Simulation summary

Task: estimate the vdW-DF result for the (101) face of MoSi2-type AlAu2 (t_film = 9.3 Å).
Answer: density of states within about 0.2 eV of the Fermi level 0.331 states/eV per atom

Q: What does BEEF-vdW give for a (010)-oriented film of Ag3Pt (~8 Å thick ({110} of the parent cubic lattice), outermost Ag replaced by Au)?
A: The density of states within about 0.2 eV of the Fermi level is 0.294 states/eV per atom.

Q: What does DFT-HSE06 give for the (110) face of CuAgHf2 [P4mm] (t_film = 14.1 Å)?
A: The density of states within about 0.2 eV of the Fermi level is 0.530 states/eV per atom.

Task: estimate the DFT-r2SCAN result for the (001) face of Cu5CoTi6 [C2/m] (t_film = 6.3 Å).
Answer: density of states within about 0.2 eV of the Fermi level 0.931 states/eV per atom, spin polarisation near the Fermi level 30.27 % and largest spin moment on one atom 1.484 μB

Q: What does DFT-HSE06 give for the (110) face of Al3Pt2Ru2Ti [P4mm] (t_film = 8.7 Å)?
A: The density of states within about 0.2 eV of the Fermi level is 0.338 states/eV per atom.

Q: What does rev-vdW-DF2 give for the (100) face of AgHfGe2 [P4/nmm] (t_film = 7.7 Å)?
A: The density of states within about 0.2 eV of the Fermi level is 0.567 states/eV per atom.

Task: estimate the DFT-PBEsol result for a (010)-oriented film of Al4RhIr (film thickness ~7 Å, plane indexed on the ordered lattice, Co replacing the outermost Al atoms).
Answer: density of states within about 0.2 eV of the Fermi level 1.066 states/eV per atom and largest spin moment on one atom 1.717 μB

Task: estimate the optB88-vdW result for a (110) film of CaSc4Pd5 (about 9 Å thick (on the ordered crystal's own axes), with La for the outermost Ca).
Answer: density of states within about 0.2 eV of the Fermi level 0.659 states/eV per atom